Simulation summary

Calculations on rhombohedral Co3Fe4 (#166) with r²SCAN yield a crystallographic density Dx of 8.33 g/cm^3, an energy above the lowest-energy combination of other phases of 89 meV per atom, an E_coh of 4.80 eV atom⁻¹ and a DOS(EF) of 0.47 per eV per atom. With r²SCAN, we obtain for monoclinic SnHgCu2Te2Se2 (#5) a crystallographic density Dx of 6.51 g/cm^3, an energy above the lowest-energy combination of other phases of 22 meV per atom and an E_coh of 2.89 eV atom⁻¹. With r2SCAN+rVV10, we obtain for hexagonal ScK3Si2O7 (#194) a crystallographic density Dx of 2.95 g/cm^3, an energy above the lowest-energy combination of other phases of -47 meV per atom and an E_coh of 5.77 eV atom⁻¹. Calculations on cubic Ru6Ca4O19 (#197) (spin-paired calculation) with r²SCAN yield a crystallographic density Dx of 4.88 g/cm^3, an E_coh of 5.12 eV atom⁻¹ and a DOS(EF) of 0.697 per eV per atom.